r2SCAN predicts that hexagonal Nb2InB in #194 has an E_form of -0.47 eV per atom. r2SCAN+rVV10 gives orthorhombic BaHgS2 in #26 an E_form of -1.40 eV per atom. r2SCAN+rVV10 predicts that monoclinic La2N2S in #15 has an E_form of -1.85 eV per atom. r2SCAN0 predicts that monoclinic Mg(BrO3)2·H2O in #14 has an E_form of -0.62 eV per atom. r2SCAN gives tetragonal DyHg6 in #123 an E_form of -0.22 eV per atom. HSE06 gives cubic Li6ZnCl8 in #225 an E_form of -1.81 eV per atom. HSE06 predicts that Zn3Al2SeS5 in P1 has an E_form of -1.04 eV per atom. r2SCAN+U predicts that CuNiMnO4 in P4322 has an E_form of -1.37 eV per atom.